Within r2SCAN0, cesium tin triiodide (No. 62) (remark: it relaxed far from the starting structure) is found to have a calculated direct gap E_g^dir of 1.77 eV.